{"compound": "a shorted capacitor of wurtzite ZnO (0001) between Ta-ended TaC(111) electrodes", "system": "8 cation planes thick, rock-salt TaC strained to fit the film, single domain, planes counted from the interface that the polarization points away from", "method": "r2SCAN+rVV10", "remark": "not checked against measurements; an interface reacted", "layer-projected DOS at the Fermi energy, cation layer 7 [per eV per cation]": 0.054, "layer-projected DOS at the Fermi energy, cation layer 8 [per eV per cation]": 0.19}
{"compound": "a shorted capacitor of wurtzite Al0.67Sc0.33N (0001) on Pt(111) and under Au(111)", "system": "8 cation planes thick, ordered alloy with zigzag chains of the rarer cation, fcc Pt and fcc Au strained to fit the film, abrupt single-domain model, polarized away from the top interface, planes counted from the interface that the polarization points away from", "method": "r2SCAN+rVV10", "remark": "not checked against measurements", "layer-projected DOS at the Fermi energy, cation layer 7 [per eV per cation]": 0.013, "layer-projected DOS at the Fermi energy, cation layer 8 [per eV per cation]": 0.022}
{"compound": "shorted metal-insulator-metal capacitor with MoSi2(110) electrodes and a wurtzite AlN(0001) dielectric", "system": "8 cation planes thick, tetragonal MoSi2 strained to fit the film, abrupt single-domain model, polarized from bottom to top, with one N vacancy in the outermost layer at the top interface, one per 75 Å², neutral cell, planes counted from the interface that the polarization points away from", "method": "r2SCAN+rVV10", "remark": "not checked against measurements; an electrode reconstructed", "layer-projected DOS at the Fermi energy, cation layer 7 [per eV per cation]": 0.013, "layer-projected DOS at the Fermi energy, cation layer 8 [per eV per cation]": 0.023}